amorphous In-Zn oxide (In:Zn = 2:1), In atom (neighbours O at 2.04, 2.14, 2.16, 2.16 and 2.17 Å; nearest metal Zn at 3.18 Å), defect-free, quenched sample 6
functional: r²SCAN ΔSCF
remark: not checked against measurements; a learned potential made the glass
core-level In 3d binding-energy shift (relative to its element's mean in the defect-free film): 0.09 eV